DD-PBE0 gives H_O in a-InZnO (In:Zn = 1:3) (no. of sampled sites that can trap electrons: 21, Fermi level position: CBM) (remark: a learned potential made the glass; not checked against measurements) a fraction of sites for which q = +1 is the stable charge state of 100 %.

DFT-r2SCAN gives an O atom (bonded to 1 In, 1 Ga and 1 Zn at 1.86 to 2.13 Å) in amorphous In-Ga-Zn-O (In:Ga:Zn = 3:2:1) (no defects, quench #2) (remark: such values missed their lab check; a learned potential made the glass) an electric quadrupole coupling constant C_Q of the O-17 nucleus of 3.35 MHz and an EFG asymmetry parameter η of 0.63.

DFT-HSE06 gives interstitial Cu in zinc-blende SiGe (F-43m) (an ordered alloy, charge 0, spin 1/2, about Td symmetry, nucleus: Si with 4 Ge at 2.41 to 2.44 Å and 1 Cu at 2.45 Å, 2.45 Å from the atom with the most spin, mean of 4 alike) (remark: probably depends on the cell's size; the isotropic part lacks core polarization) a ²⁹Si principal hyperfine coupling constant (smallest in magnitude) of -29.8 MHz, a ²⁹Si hyperfine parameter A2 (principal values ordered by magnitude) of -30.2 MHz and a ²⁹Si A-tensor eigenvalue of greatest magnitude of -30.2 MHz.

rev-vdW-DF2 predicts that W(CH3)4(ads) → W(CH3)3(ads) + CH3(ads) on Si-terminated t-WSi2(112) (remark: this method puts whole depositions too far uphill) has a reaction energy with each species adsorbed separately of -1.14 eV.

rev-vdW-DF2 predicts that C* on Si-terminated NiSi2(111) (* = surface-bound atom) (remark: this method missed its lab check) has a ΔEf [CH4(g)/H2(g) reference] of 3.18 eV.

DFT-r2SCAN gives interstitial hydrogen in amorphous gallium zinc oxide (Ga:Zn = 2:1) (charge +1 (hydroxyl), O–Ga bond lengths 1.89 and 2.14 Å, H to next O 1.99 Å) (remark: a learned potential made the glass; this method's wavenumbers just missed their lab check) an O-H stretching mode frequency (harmonic) of 3502 cm⁻¹, a r(O–H) of 0.979 angstrom and a net atomic charge of H from Bader analysis of 0.60 e.

DFT-r2SCAN predicts that interstitial H (charge 0; as H on metal; nearest metals Zn at 1.8 Å, Zn at 1.8 Å, In at 3.0 Å, In at 3.1 Å and Zn at 3.2 Å) in amorphous indium-zinc oxide (1:2 In:Zn) (remark: not checked against measurements; a learned potential made the glass; the structure isn't a minimum in HSE06; this form is never the stable one in HSE06) has a standard deviation of the full EPR spectrum due to In, Ga and H hyperfine splittings of 12.8 mT, a second-moment width √M2 of the full In, Ga and H ESR hyperfine envelope omitting the nucleus with the largest share of M2 of 4.7 mT and a spin PR (fraction of the ~160-atom supercell) of 0.071.

DFT-r2SCAN gives an O atom (bonded to 3 Ga; 2.62 Å from the defect) at interstitial H (charge -1; as H on metal; nearest metals Ga at 1.6 Å, Ga at 2.5 Å, Zn at 2.8 Å, Zn at 2.9 Å and Zn at 3.4 Å) in amorphous In-Ga-Zn-O (In:Ga:Zn = 1:3:2) (remark: not checked against measurements; a learned potential made the glass; usually not the lowest form at this charge; includes a lasting rearrangement of the glass; without the cell's charged background, about 0.2 eV higher per unit of positive charge; with the core hole its sign may differ) an initial-state O 1s core-level binding energy shift relative to the O average in the defect-free film of 0.15 eV and an initial-state ΔBE(O 1s) vs. the same atom without the defect of -0.17 eV.

harmonic transition-state theory on optB88-vdW//rev-vdW-DF2 gives AlH(CH3)2(ads) → AlH(CH3)(ads) + CH3(ads) on γ-TiAl(110) with Al termination (remark: the same calculation in rev-vdW-DF2 missed its lab check on barriers; only an estimate, as no saddle converged) a log10 of the forward rate constant in s⁻¹ at 200 °C of 9.6, a log10 of the forward rate constant in s⁻¹ at 300 °C of 10.2, a log10 of the forward rate constant in s⁻¹ at 400 °C of 10.6, a base-10 logarithm of the per-site reverse rate constant in s⁻¹ at 300 °C and unit coverages of 9.4 and a log10 of the reaction probability per incident gas molecule at 300 °C of 0.0.

transition-state theory on optB88-vdW//r²SCAN+rVV10 gives the reaction MoCl5 → MoCl4* + Cl* at a full inhibitor layer of trimethylamine (bound by NMe3 → C3H8N* + ½ H2; 3.4 per nm²) on clean W(110) (1.48 nm² surface unit cell, gas-phase pressure of 10 Pa) (remark: not checked against measurements; with estimated vibrations) an Arrhenius parameter Ea for the rate constant from the adsorbed state at 400 °C of 0.31 eV, a log10 of the rate constant from the adsorbed state in s⁻¹ at 400 °C of 10.9, a base-10 logarithm of the reverse rate coefficient in s⁻¹ at 400 °C of 12.6 and a log10 of forward reaction events per site per second at 400 °C, disregarding the reverse reaction of 4.1.

PBEsol on HSE06 geometries predicts that a defect pair of interstitial O and a Si vacancy in 4H-SiC (4H polytype, charge -1, spin 1/2, on the hexagonal site of Si, about Cs symmetry, nucleus: C with 3 Si at 1.82 to 1.84 Å, with the most spin) has a carbon-13 contact hyperfine coupling of 89.8 MHz, an axial component b of the carbon-13 hyperfine tensor (A∥ = a + 2b) of 48.7 MHz and an atomic spin population (Voronoi partitioning) of 0.536 electrons.

DFT-HSE06 gives Sb on N's site in β-Si3N4 (P63/m) (charge -1, spin 1/2, on the N site with 3 Si at a mean 1.74 Å, about Cs symmetry, nucleus: N with 3 Si at 1.68 to 1.83 Å, 1.83 Å from the atom with the most spin, mean of 2 alike) (remark: this charge is never the stable one) a site-projected net spin of p character (PAW sphere) of 0.046 electrons.

DD-PBE0 predicts that a self-trapped-hole peroxide center with net charge +2 in amorphous In-Zn mixed oxide ([In]:[Zn] = 5:1) (on atoms within a few Å of an O site at the top of the valence band, originally bonded to Zn at 1.97 Å, Zn at 1.98 Å, In at 2.18 Å, Zn at 2.19 Å, In at 2.61 Å, Fermi level at the conduction band minimum, against the perfect film) (remark: a learned potential made the glass; not checked against measurements, and a related check on crystals missed; one site in one model) has a formation energy of the defect in the +2 charge state of 2.41 eV.

DFT-r2SCAN predicts that an In atom (bonded to 6 O; to 5 O without the defect; 2.79 Å from the defect) at interstitial H (charge -1; as a hydroxyl; nearest metals In at 2.5 Å, In at 2.8 Å, In at 2.8 Å, In at 3.1 Å and In at 3.4 Å) in amorphous indium-zinc oxide (2:1 In:Zn) (remark: not checked against measurements; a learned potential made the glass; metals trap two of the electrons, and in HSE06 such forms are almost never as stable as charge +1; includes a lasting rearrangement of the glass; without the cell's charged background, about 0.2 eV higher per unit of positive charge; with the core hole its sign may differ) has an initial-state In 1s core-level binding energy shift relative to the In average in the defect-free film of 0.02 eV and an initial-state ΔBE(In 1s) vs. the same atom without the defect of -0.23 eV.

DFT-r2SCAN predicts that a defect pair of an O vacancy and an As atom occupying a Si lattice site in α-quartz SiO2 (P3221) (net spin moment: 1 μB for charge +2, 0 μB for charge +1, metastable defect configuration for charge +2) (remark: one charge would lose its carrier to a band; from an extrapolated curve; such barriers missed their lab check, and real ones can be far lower) has a classical thermal barrier for hole capture from the 1D configuration-coordinate model, starting charge state +1 of 0.49 eV and a Marcus hole-capture barrier, q = +1 of 0.50 eV.

r²SCAN+rVV10 predicts that the reaction Si-F + HBr → Si-Br + HF of one molecule with one Si-F bond in fluorine-doped silicate glass (SiOF) with 7 at% F (Si36F8O68 supercell) (at one 1.58 Å bond picked as typical, with the attacked Si bonded to F at 1.58, O at 1.60, O at 1.60 and O at 1.63 Å, and the leaving F to 1 Si, at the transition state) (remark: the glass is a bond-switching model) has a Bader effective charge of the Si being attacked of 3.18 e, a partial charge (Bader) on the leaving F of -0.79 e, a partial charge (Bader) on the molecule's Br of -0.50 e and a Bader charge on the transferred H atom of 0.56 e.

RPBE//rev-vdW-DF2 gives the reaction Al(N(CH3)2)2* → Al(N(CH3)2)* + N(CH3)2* on Al-terminated θ-CuAl2(001) precovered with 13.7 O per nm² (surface cell area 1.46 nm²) (remark: the surface itself rearranges; the layer rearranges into a lower form than its reference; the layer has a lower arrangement that the search missed; the saddle has no imaginary mode on a rigid slab; may include a further rebuilding of the surface) an activation barrier for the back reaction starting from separately adsorbed products of 0.75 eV.

rev-vdW-DF2 predicts that the reaction Co(CH2CHCH2)(CO)3* → Co(CO)3* + CH2CHCH2* on Al/Co-terminated CoAl(110) (remark: this method missed its lab check; the program warned about an electronic state) has an activation energy (Ea) relative to the adsorbed reactant state of 0.51 eV and an apparent activation barrier, referenced to the gas-phase reactant of -0.10 eV.

r²SCAN+rVV10 predicts that Se(SiMe3)2 adsorbed on hydroxylated α-Al2O3(0001), with 15.3 bridging OH per nm² (coverage 0.73 per nm², intact) has an energy cost of deforming the surface to its adsorbed geometry of 0.02 eV, an energy cost of distorting the adsorbate from its free geometry to its adsorbed geometry of 0.10 eV, an adsorbate-surface interaction energy relative to the deformed fragments of -1.00 eV and an adsorption energy contribution from nonlocal vdW correlation of -0.55 eV.

HSE06-D3(BJ)//r²SCAN+rVV10 gives the reaction H2S(g) → SH* + H* (dissociative adsorption; SH goes to the In atom and H to the P atom) at the two atoms of one dimer (bare In and bare P) on clean InP(001)-2×4 with mixed dimers (2.77 nm² cell) (remark: r2SCAN+rVV10 missed its lab check on barriers) an activation energy from the adsorbed state of 0.36 eV, a transition-state energy relative to the separated reactants of -0.22 eV and a reverse barrier of 0.98 eV.

ωB97M-V/SMD//B3LYP-D4 gives Si-Si bond cleavage in SiH2(OH)-Si(SiH3)3 (a cluster model of silicon) by F⁻ in aqueous solution (3 extra explicit H2O, [etchant] = 1 M, associative pathway) (remark: this method missed its lab check) a ΔG(separated reactants → product complex) at 25 °C of -53.2 kJ mol⁻¹.

PBE0-D3(BJ)/SMD//B3LYP-D4 predicts that the cleavage of the Si–H bond in Si(SiH3)F2-H (Si cluster model) by aqueous HF2⁻ (3 extra explicit H2O, [etchant] = 1 M, associative pathway) (remark: this method missed its lab check) has a ΔG of the reactant complex vs. separated reactants (25 °C) of 21.9 kJ mol⁻¹, a ΔG_TS1 relative to the sum of the isolated reactants (Si–F bond making, T = 25 °C) of 23.2 kJ mol⁻¹, a Gibbs free energy of the first intermediate (adduct) relative to the separated reactants at 25 °C of -0.4 kJ mol⁻¹, a free energy of the second transition state (Si–F bond formation and hydrogen transfer) with respect to the isolated reactants at 25 °C of 33.3 kJ mol⁻¹, a ΔG of the second intermediate vs. separated reactants (adduct, 25 °C) of 31.0 kJ mol⁻¹ and a Gibbs energy of the third transition state relative to the separated reactants (Si-H breaks and H transfer, 25 °C) of 31.5 kJ/mol.

r²SCAN+rVV10//rev-vdW-DF2 predicts that the reaction CH2OH* → CHOH* + H* on N/Ti-terminated TiN(100) (remark: the same calculation in rev-vdW-DF2 missed its lab check) has an activation energy (Ea) relative to the adsorbed reactant state of 1.81 eV.

RPBE//r²SCAN+rVV10 predicts that the reaction BuNH2 → C4H10N* + H* (by N-H scission; BuNH2 = butylamine) on bare Mo(110) (1.12 nm² cell) (remark: not checked against measurements) has a reaction energy to the adsorbed products, relative to the separated reactants of -0.94 eV.